1. elementary step Si2H6* → SiH3SiH2* + H* on NiSi(111) (Ni/Si termination, Cl precoverage 6.9 nm⁻²), 1.16 nm² of surface per periodic cell: RPBE//rev-vdW-DF2 (remark: the layer rearranges into a higher form than its reference, and a lower one may exist; the surface itself rearranges) reverse activation barrier from the separately adsorbed products 0.41 eV
2. reaction HI* → H* + I* on Mo(110) precovered with 2.3 acac per nm², 1.75 nm² cell, acac: acetylacetonate: RPBE//rev-vdW-DF2 (remark: the layer rearranges into a higher form than its reference, and a lower one may exist; the layer has a lower arrangement that the search missed; the saddle is mainly another motion than the bond's breaking) reverse activation barrier from the separately adsorbed products 2.95 eV
3. the reaction SiCH3* + H* → CH4* + Si* on Si-terminated tetragonal MoSi2(112) precovered with 14.5 O per nm², 1.24 nm² cell: optB88-vdW//rev-vdW-DF2 (remark: the same calculation in rev-vdW-DF2 missed its lab check on clean surfaces' barriers; the surface itself rearranges; the layer rearranges into a higher form than its reference, and a lower one may exist; the layer has a lower arrangement that the search missed; may include a further rebuilding of the surface) reverse activation barrier from the separately adsorbed products 1.87 eV
4. decomposition of surface-bound CH3OH to surface-bound CH3O and H on Ru(0001) with 5.9 coadsorbed CH3 per nm², 1.02 nm² of surface per periodic cell: RPBE//rev-vdW-DF2 reverse activation barrier from the separately adsorbed products 1.04 eV, energy of the transition state less that on the clean surface, both relative to the gas 0.07 eV
5. the reaction SiHCl3* → SiHCl2* + Cl* on Ru/Si-terminated CsCl-type RuSi(110) precovered with 2.1 tmm per nm², 0.97 nm² cell, tmm: trimethylenemethane: RPBE//rev-vdW-DF2 reverse activation barrier from the separately adsorbed products 1.72 eV, energy of the transition state relative to the gas-phase reactant 1.38 eV
6. dissociation of adsorbed CH3CH2I into adsorbed CH2CH2I and H on Rh(111) with 1.9 preadsorbed Cp ligands per nm², 1.57 nm² of surface per periodic cell: rev-vdW-DF2 (remark: this method missed its lab check on clean surfaces' barriers; an adsorbed state may be short-lived; only an estimate, as no saddle converged; further bonds break past the saddle) reverse activation barrier from the separately adsorbed products 0.64 eV
7. N(CH3)2* → CH3NCH2* + H* on C-precovered, Al-terminated Al3Ti(110) (11.4 C/nm²), 1.4 nm² of surface per periodic cell: rev-vdW-DF2 (remark: this method missed its lab check on clean surfaces' barriers; the surface itself rearranges; the barrier may be too high, as the path starts above the reactants' lowest state; may include a further rebuilding of the surface) reverse activation barrier from the separately adsorbed products 0.79 eV